Simulation summary

Compound	System	Functional	Remark	Result
bare Ru(0001) slab	reaction Ru(dmbd)(CO)3 → C9H9O3Ru* + H* (by C-H scission; Ru(dmbd)(CO)3 = tricarbonyl(2,3-dimethylbutadiene)ruthenium) at a full inhibitor layer of acetylacetone (enol) (bound by Hacac → C5H7O2* + ½ H2; 2.5 per nm²), 1.57 nm² supercell, gas pressure 10 Pa	transition-state theory on optB88-vdW//r²SCAN+rVV10	not checked against measurements; an unconfirmed saddle; its electronic state is in doubt; with estimated vibrations	Arrhenius activation energy at 250 °C, relative to the adsorbed state 1.86 eV; decadic logarithm of the rate coefficient in s⁻¹ for reaction out of the adsorbed state at 250 °C -6.1; lg of the reactive collision probability at the surface at 250 °C -16.6
wurtzite GaN with Sc on 29.2% of the cation sites	stress-free, one quasi-random Ga34Sc14N48 cell	DFT (r2SCAN)	not checked against measurements	static dielectric tensor component ε11 = ε22 at constant strain (3 ∥ c) 10.60; static relative permittivity εr along c at constant strain 12.76